Task: estimate the HSE result for rhombohedral strontium platinum nickel oxide (Sr2PtNiO6) (R-3) (remark: doubtful: it includes the strain energy of another functional's geometry).
Answer: ΔE_f -1.49 eV per atom

Task: estimate the LDA result for HfScRu (Pmmm) (remark: doubtful: it includes the strain energy of another functional's geometry).
Answer: ΔE_f -0.42 eV per atom

Task: estimate the optB86b-vdW result for tetragonal U-Ru-Ga compound URuGa5 (P4/mmm) (remark: not the ground state; doubtful: it includes the strain energy of another functional's geometry).
Answer: ΔE_f -0.32 eV per atom

Task: estimate the SCAN result for AgSnAs (C2) (remark: doubtful: it includes the strain energy of another functional's geometry).
Answer: ΔE_f 0.09 eV per atom

Q: What does GGA-PBEsol give for Pb2CoWO6 (Fm-3m)?
A: The ΔE_f is -1.52 eV per atom.

Task: estimate the MACE-MPA-0 (machine-learned potential) result for triclinic cobalt palladium selenide (Co2PdSe4) (P-1) (ordered P-1 structure).
Answer: ΔE_f -0.27 eV per atom

Q: What does rVV10 give for rhombohedral AsSb2S4 (R-3m)?
A: The ΔE_f is -0.21 eV per atom.

Q: What does rev-vdW-DF2 give for rhombohedral niobium molybdenum sulfide (NbMoS4) (R3m)?
A: The ΔE_f is -1.11 eV per atom.

Task: estimate the LDA result for PdPt5B2 (Immm) (remark: doubtful: it includes the strain energy of another functional's geometry).
Answer: ΔE_f -0.18 eV per atom

Task: estimate the vdW-DF-C09 result for trigonal ordered SnHgSe0.5Te1.5 (P3m1) (remark: doubtful: it includes the strain energy of another functional's geometry).
Answer: ΔE_f -0.01 eV per atom

Q: What does HSE give for Hf4FeZn (P4/mmm)?
A: The ΔE_f is -0.01 eV per atom.

Task: estimate the HSE result for orthorhombic Ti-Mo-Pb compound Ti3MoPb2 (Cmmm).
Answer: ΔE_f -0.03 eV per atom

Q: What does GGA-PBEsol give for tetragonal W-Zn compound W8Zn (I4/mmm)?
A: The ΔE_f is 0.15 eV per atom.

Task: estimate the GGA-PBEsol result for orthorhombic sodium palladium sulfide (Na2PdS2) (Cmc21).
Answer: ΔE_f -0.86 eV per atom

Task: estimate the optB88-vdW result for monoclinic ordered Mg0.5Cd0.5GeAs2 (C2) (ordered C2 structure) (remark: doubtful: it includes the strain energy of another functional's geometry).
Answer: ΔE_f -0.16 eV per atom

Q: What does GGA-PBEsol give for trigonal Hf4MoSi3C8 (P3m1)?
A: The ΔE_f is 0.03 eV per atom.

Task: estimate the PBE+U result for Eu3GaP3 (Cmce).
Answer: ΔE_f -1.01 eV per atom

Task: estimate the r²SCAN+rVV10 result for monoclinic copper niobium selenide (CuNb2Se6) (C2/m).
Answer: ΔE_f -0.70 eV per atom

Task: estimate the RPA@r²SCAN result for cubic Ta-Ru-Fe-In compound TaRuFeIn (F-43m).
Answer: ΔE_f -0.19 eV per atom

Task: estimate the HSE result for TaSi2 (Pnma) (remark: doubtful: it includes the strain energy of another functional's geometry).
Answer: ΔE_f -0.43 eV per atom
Experiment gives TaSi2 (hexagonal, P6222) a formation enthalpy of -28.5 kcal/mol (298 K).

Q: What does r²SCAN give for monoclinic ordered Na0.5K0.5InO (Cm)?
A: The ΔE_f is -1.24 eV per atom.

Task: estimate the LDA result for triclinic C6H5ClN2 (P-1).
Answer: ΔE_f -0.14 eV per atom

Q: What does GGA-PBEsol give for tetragonal Sc-Hf-Ag compound Sc5HfAg4 (P4/mmm)?
A: The ΔE_f is -0.23 eV per atom.

Q: What does WC give for tetragonal Ba2Pb2Sb2O (I4/mmm) (remark: doubtful: it includes the strain energy of another functional's geometry)?
A: The ΔE_f is -0.95 eV per atom.

Task: estimate the r²SCAN result for orthorhombic Sc-Nb-Mn compound Sc3NbMn4 (Pmmm) (remark: doubtful: it includes the strain energy of another functional's geometry).
Answer: ΔE_f 0.13 eV per atom

Task: estimate the LDA result for Hf3PtS6Se2 (C2/m) (remark: doubtful: it includes the strain energy of another functional's geometry).
Answer: ΔE_f -1.34 eV per atom

Task: estimate the TM result for Re2CrMn3 (R-3m) (remark: doubtful: it includes the strain energy of another functional's geometry).
Answer: ΔE_f -0.07 eV per atom

Q: What does TPSS give for monoclinic ordered Sn2.5Si0.5Pb2 (Cm) (remark: doubtful: it includes the strain energy of another functional's geometry)?
A: The ΔE_f is 0.25 eV per atom.

Task: estimate the r²SCAN result for tetragonal Eu-Ag-Al compound EuAgAl3 (I4mm).
Answer: ΔE_f -0.37 eV per atom

Q: What does WC give for rhombohedral Hf-Pd-Al compound HfPd4Al3 (R-3m) (remark: doubtful: it includes the strain energy of another functional's geometry)?
A: The ΔE_f is -0.84 eV per atom.

Task: estimate the LDA result for monoclinic Cu4CoSi2S7 (C2) (remark: not the ground state; doubtful: it includes the strain energy of another functional's geometry).
Answer: ΔE_f -0.49 eV per atom

Q: What does r²SCAN+D3(BJ) give for triclinic C34H54Te2 (P-1) (remark: doubtful: the cell isn't fully relaxed)?
A: The ΔE_f is -0.14 eV per atom.